First-principles data

compound	symmetry	functional	result
tetragonal WFeRh2	P4/mmm, No. 123	r2SCAN meta-GGA	distance between the nearest iron and rhodium atoms 2.68 Å; distance between the nearest tungsten and rhodium atoms 2.68 Å
cubic SrCaFeNbO6	F-43m, No. 216	r²SCAN+U	distance between the nearest niobium and oxygen atoms 1.97 Å; distance between the nearest iron and oxygen atoms 1.99 Å; distance between the nearest calcium and oxygen atoms 2.80 Å; distance between the nearest strontium and oxygen atoms 2.80 Å